| crystal | symmetry | system | theory | result |
|---|---|---|---|---|
| YSb3Te6 | P21/m | - | r2SCAN+D4 | magnetic moment per atom 0.0 μB per atom |
| CuSc$_3$Ge$_3$ | C2/m | - | r2SCAN | ρ$_{calc}$ 5.52 g/cc; energy above the lowest-energy combination of other phases 32 meV per atom; cohesive energy (E$_{coh}$) 4.73 eV per atom; DOS(E$_F$) 0.46 per eV per atom |
| T′-La2CuO4 | I4/mmm | - | r2SCAN | magnetic moment per atom 0.0 μB per atom |
| lime (CaO) | - | - | G₀W₀@r2SCAN | offset of the lowest direct bandgap above the fundamental bandgap in one-shot GW before excitonic corrections 0.44 eV |
| (110) Mn₆CoOs surface | #65 | - | r2SCAN | γ$_{surf}$ 2.2 J m⁻² |
| Au$_4$GeO$_4$ | P4$_2$/n | - | r2SCAN | K$_0$ 85 GPa |
| Cd$_4$Na$_3$ | Immm | - | r2SCAN+rVV10, from the optical spectrum | Drude plasma energy ħω_p 6.35 eV |
| La3Ga5SnO14 | P3 | - | TASK | calculated offset of the lowest direct gap above the band gap from the TASK meta-GGA 0.10 eV |
| Sc3MoN4 | I-43m | - | r2SCAN | K$_0$ 237 GPa |
| Ca2Bi | I4/mmm | - | r2SCAN with the gap of HSE06, with independent particles | optical constant k of the film at 193 nm 1.93; n (film, λ = 193 nm) 1.17; thickness for OD 3 at 193 nm 58 nm |
| Cd$_4$RbP$_3$ | R$\bar{3}$m | - | r2SCANh | magnetic moment per atom 0.0 μB per atom |
| Th$_5$BS$_4$(1 0 0) | I4/m | - | r2SCAN | γ$_{surf}$ 1.2 J m⁻² |
| Ca$_3$SrO$_4$ | R$\bar{3}$m | - | r2SCAN | fraction of the positive contribution to thermal expansion canceled by modes with negative Grüneisen parameters at 300 K (r2SCAN) 0.00 %; mean linear thermal expansion coefficient at 300 K within the full quasi-harmonic approximation (r2SCAN) 13.2 ×10⁻⁶ K⁻¹ |
| AlCdSbTe | R3m | - | HSE06 | atomic volume 32 A^3/atom |
| gamma-TiAl | P4/mmm | - | G₀W₀@r2SCAN | τ$_e$ at 2 eV (G₀W₀) 4.18 fs; inelastic mean free path (IMFP) of 2 eV electrons from G₀W₀ 1.6 nm; inelastic mean free path (IMFP) of 5 eV electrons from G₀W₀ 0.7 nm; quasihole lifetime at 2 eV from one-shot GW 4.3 fs; G0W0 hole inelastic mean free path at 2 eV 2.1 nm |
| clinopyroxene magnesium metagermanate | C2/c | temperature: 300 | HSE06 | phonon thermal conductivity in the direction of highest conductivity at 300 K from HSE06 Boltzmann transport calculations 15.85 W/(m K); mean phonon thermal conductivity κ$_{ph}$ at 300 K for isotopically pure material (Boltzmann transport, HSE06) 11.11 W/(m K); Γ$_{4ph}$/Γ$_{total}$ of heat-carrying modes (300 K, BTE, HSE06) 3.8 %; phonon mean free path at 50% cumulative lattice thermal conductivity at 300 K (BTE, HSE06) 66.1 nm; κ$_{ph}$(300 K) along a from HSE06 Boltzmann transport calculations 9.12 W/(m K); lattice thermal conductivity along the b axis at 300 K from the Boltzmann transport equation with HSE06 8.26 W/(m K) |